Simulation summary

An In atom (neighbours O at 2.15, 2.25, 2.26, 2.39 and 2.45 Å; nearest metal Ga at 3.10 Å; 1.84 Å from the defect) with the most spin in its sphere at an O vacancy (charge +1; the missing O was bonded to 3 In; nearest metals In at 1.8 Å, In at 2.3 Å, In at 2.4 Å, Ga at 2.9 Å and Ga at 3.5 Å) in a-InGaZnO4 obtained at a quenching rate of 3 K ps⁻¹ was studied in HSE06 on r²SCAN geometries (remark: not checked against measurements; a learned potential made the glass; it may ionize in a larger cell; this method's Ga and In couplings were 30 to 70% too small in two measured radicals; the isotropic part lacks core polarization; this form is never the stable one in HSE06), where its isotropic hyperfine parameter a for In-115 equals 4698 MHz, its ¹¹⁵In hyperfine coupling tensor principal component (smallest in magnitude) equals 4638 MHz, its principal hyperfine parameter A_ii of ¹¹⁵In (second largest in magnitude) equals 4639 MHz and its principal value of A(¹¹⁵In) with the largest magnitude equals 4817 MHz.
The reaction Si-H* + AsH3 → Si-AsH2* + H2 on Si(110) covered by a monolayer of hydrogen (one atom bound to each uppermost Si) (1.25 nm² cell, gas at 10 Pa) was studied in transition-state theory on HSE06-D3(BJ)//r²SCAN+rVV10 (remark: not checked against measurements), where its log10 of the rate coefficient for desorption of the gaseous product in s⁻¹ at 250 °C equals 11.9.
Within scalar-relativistic PBE0, the isolated neutral N–Tl diatomic system (lowest electronic state found, head-on collision, by centre-of-mass energy) (remark: not checked against measurements; lacks spin-orbit coupling, which matters here) is found to have a r_min at 1 eV of 1.668 Å, a r_min at 3 eV of 1.555 Å, a r_min at 10 eV of 1.361 Å, a r_min at 30 eV of 1.155 Å and a r_min at 100 eV of 0.909 Å.
The reaction O-H* + MoF6 → O-MoF5* + HF at a full inhibitor layer of ethanol (bound by EtOH + OH* → C2H5O* + H2O; 5.4 per nm²) on amorphous Al2O3 with 7.2 OH per 100 Å² of surface (1.11 nm² cell) was studied in optB88-vdW//r²SCAN+rVV10 (remark: not checked against measurements; one patch of a glass that a learned potential made; the slab has a lower form), where its overall reaction energy, separated reactants to separated products equals -0.46 eV.